Computed values

Within r²SCAN + spin-orbit coupling, CuAuSe4 in P21/m (remark: The undoped crystal's own electrons and holes change the coefficient by 10 μV/K or more up to 10¹⁹ per cm³ at 300 K, up to 10²⁰ at 600 K and up to 10²⁰ at 900 K, and the second set's often at heavier doping and lower temperature too. Those values, of which some even have their sign reversed, hang on the gap, and on giving electrons and holes the same relaxation time. r2SCAN usually makes a gap too narrow. HSE06 gives these bands a gap of 0.52 eV) is found to have a undoped Seebeck coefficient with scattering by density of states (300 K) of -149 μV/K, a undoped Seebeck coefficient with scattering by density of states (600 K) of -108 μV/K and a undoped Seebeck coefficient with scattering by density of states (900 K) of -92 μV/K.